Simulation summary

formula; case; method; remark; pre-modification mean ICOHP of the back bonds to Hf that survive, at surface N that becomes bonded to 1 added H [eV]; bond-averaged ICOHP for intact back bonds from surface N with 1 added H to neighboring Hf, after modification [eV]
HCl-adsorbed aminated monoclinic HfO₂(001) (1.9 HCl/nm² on a surface with 3.8 bridging NH₂/nm² and 3.8 bridging OH/nm²); 1.05 nm² surface cell; r2SCAN+rVV10; "a rebuilt layer, which a real surface needn't reach; from a provisional projection; the starting surface has a lower form"; -4.45; -3.26